{"compound": "Cu6BrCl5", "space_group": "P31m", "method": "LDA", "bulk modulus [GPa]": 69}
{"compound": "Ge1 S1 Sb2 Te3", "space_group": "R3m", "system": "2D form, layer count 1", "method": "AM05", "remark": "doubtful: it includes the strain energy of another functional's geometry", "formation energy [eV atom⁻¹]": -0.14}